Computed values

Calculations on CuSiSbS (space group R3m, rhombohedral) with r²SCAN yield a hole mass (harmonic mean over directions) of 0.294 m_e.

With TASK, we obtain for BaSrZn₄O₆ (space group C2/m, monoclinic) (remark: doubtful) a hole mass (harmonic mean over directions) of 1.020 m_e.

Calculations on Li2MgZnN2 (space group R3m) with optB88-vdW yield a hole mass (harmonic mean over directions) of 0.444 m_e.

Calculations on Be₂Cd₃Se₅ (space group R3m, rhombohedral) with rev-vdW-DF2 yield a hole mass (harmonic mean over directions) of 0.259 m_e.

Calculations on MgCdZn₂S₄ (space group P4̄2m, tetragonal) with HLE17 yield a hole mass (harmonic mean over directions) of 0.597 m_e.

Calculations on SnHfSi₂O₇ (space group C2, monoclinic) with AM05 (remark: doubtful) yield a hole mass (harmonic mean over directions) of 1.982 m_e.

Calculations on SbGaO2S (space group P4mm) with DFT-LDA yield a hole mass (harmonic mean over directions) of 0.553 m_e, a shear modulus (Hill average) of 33.83 GPa, a Young's modulus (Hill average) of 92.40 GPa, an elastic constant C11 of 200.8 GPa and an elastic constant C12 of 134.9 GPa.

With r²SCAN, we obtain for RbNaCdS₂ (space group I4̄m2, tetragonal) a hole mass (harmonic mean over directions) of 0.910 m_e.

Calculations on BaZrV₂O₈ (space group P3̄m1, trigonal) with BEEF-vdW (remark: doubtful) yield a hole mass (harmonic mean over directions) of 2.263 m_e.

With DFT-LDA, we obtain for CuCNTe (space group R3m, rhombohedral) a hole mass (harmonic mean over directions) of 0.290 m_e.

Calculations on Cu₂AlBSe₄ (space group I4̄, tetragonal) with r²SCAN yield a hole mass (harmonic mean over directions) of 0.496 m_e.

With rVV10, we obtain for Tl₂Ga₂S₃Se (space group Cm, monoclinic) a hole mass (harmonic mean over directions) of 0.685 m_e.

Calculations on KNaSr2Br6 (space group R3) with DFT-LDA yield a hole mass (harmonic mean over directions) of 0.999 m_e.

With HSE06+D3(BJ), we obtain for Br₂ICl (space group C2/m, monoclinic) (remark: doubtful: it relaxed to a cell whose proportions differ from the given one's by over 8%) a hole mass (harmonic mean over directions) of 1.221 m_e, a shear modulus (Hill average) of 5.63 GPa, a Young's modulus (Hill average) of 14.44 GPa, a highest zone-centre vibration of the computed cell of 279.1 cm⁻¹, an energy of mixing from BrCl and BrI in the Cmcm structure of -18.56 meV/atom and a Poisson's ratio (Hill average) of 0.283.

With r²SCAN, we obtain for KN3 (space group R-3m) a hole mass (harmonic mean over directions) of 2.322 m_e.

With HSE, we obtain for Zr₃Pd₄Bi₃As (space group I222, orthorhombic) a hole mass (harmonic mean over directions) of 0.349 m_e and an energy of mixing from Zr3Pd4As4 and Zr3Pd4Bi4 in the I-42m structure of 29.32 meV/atom.

With rMS-RPBEl, we obtain for ZnSnPAs (space group I2₁2₁2₁, orthorhombic) a hole mass (harmonic mean over directions) of 0.107 m_e.

With r²SCAN, we obtain for Sr4As2BrI (space group R-3m) a hole mass (harmonic mean over directions) of 0.714 m_e.

With r²SCAN, we obtain for Sn₅SSe₂Te₂ (space group R3m, rhombohedral) (remark: doubtful: the gap is so narrow that the bands may be inverted) a hole mass (harmonic mean over directions) of 2.024 m_e.

Calculations on ScGaAlN3 (space group P3m1) with DFT-LDA yield a hole mass (harmonic mean over directions) of 0.662 m_e.

With GGA-PBEsol, we obtain for Hg₂SiS₄ (space group I4̄, tetragonal) a hole mass (harmonic mean over directions) of 0.867 m_e, a shear modulus (Hill average) of 19.91 GPa, a Young's modulus (Hill average) of 50.44 GPa, an elastic constant C11 of 61.89 GPa, an elastic constant C12 of 37.93 GPa and an elastic constant C13 of 23.65 GPa.

With r2SCAN+D3(BJ)-ATM, we obtain for In₃AlSbAs₃ (space group R3m, rhombohedral) a hole mass (harmonic mean over directions) of 0.079 m_e.

With GGA-PBEsol, we obtain for Mg₂BeP₂ (space group P3m1, trigonal) a hole mass (harmonic mean over directions) of 0.449 m_e, a shear modulus (Hill average) of 26.49 GPa, a Young's modulus (Hill average) of 70.30 GPa, an elastic constant C11 of 142.0 GPa, an elastic constant C12 of 41.87 GPa and an elastic constant C13 of 56.13 GPa.

With TASK, we obtain for half-Heusler TaPtGa (remark: doubtful) a hole mass (harmonic mean over directions) of 0.513 m_e.